MgZrRhGa in F-43m | rSCAN (remark: doubtful: the k-mesh, or the interpolation on it, may be too coarse) | reflectance at 589 nm 46.61 % | refractive index at 589 nm 3.143 | extinction coefficient at 589 nm 2.527
hexagonal Ni-Zn-Al compound NiZn2Al6(10-10) slab in P-62m, no. 189, 11.9 Å film | LDA | theoretical band gap 0.00 eV
Mo6CoPt in P4/mmm, neutral Mo-on-Co antisite, 32-atom cell, from the pure elements | GGA-PBEsol | formation energy 1.25 eV
rhombohedral Cd4ZnSe2Te3(11-20) slab in R3m, no. 160, 4.4 Å film | HSE | electron affinity 3.25 eV
Rh-In-Sn compound Rh2InSn, (100) film, about 9 Å thick ({110} on the underlying cubic axes) | vdW-DF3-opt1 | work function 4.78 eV
orthorhombic cerium gallium oxide CeGaO3(001) slab in Pnma, no. 62, 5.4 Å film | GGA-PBEsol | surface energy 1.12 J/m²
BaTi4S8 in R-3m | HSE | elastic constant C33 63.87 GPa | elastic constant C44 15.54 GPa | Poisson's ratio (Hill average) 0.245
CsBeCl3 in C2/m, (110) surface, 20.9 Å film | r²SCAN | surface energy 0.13 J/m²
rhombohedral gallium aluminum nitride Ga3AlN4(11-20) slab in R3m, no. 160, 7.9 Å film | SevenNet-l3i5 (machine-learned potential) | surface energy 1.81 J/m²
cubic K2YO6I(110) slab in Fm-3m, no. 225, 11.6 Å film | r2SCAN+D3(BJ) | electron affinity 3.46 eV
tetragonal magnesium silicide Mg5Si3 in I4/mcm, no. 140, Pb atom occupying a Si lattice site (PbSi) (5-fold site), 8.33% Pb | optB88-vdW | density of states within about 0.4 eV of the Fermi level 0.365 states/eV per atom
Zr2Sn2S7Se in Pm, sheet, 2 layers | r2SCAN+D3(BJ) | theoretical band gap 0.54 eV
lithium niobate-type MgTiO3(11-20) slab, 10.1 Å film | HISS | ionization energy 8.71 eV
orthorhombic rubidium copper oxide RbCuO2(100) slab in Cmcm, no. 63, 9.7 Å film | HISS | electron affinity 1.98 eV
hexagonal K4Na2AsBi in P-6m2, no. 187, Se atom occupying an As lattice site (SeAs), 1 in 4 | HSEsol (remark: doubtful) | net spin moment of the cell 1 μB
tetragonal Pd-Au compound Pd2Au in I4/mmm, no. 139 | r²SCAN | lattice constant a 2.807 Å | lattice constant c 12.01 Å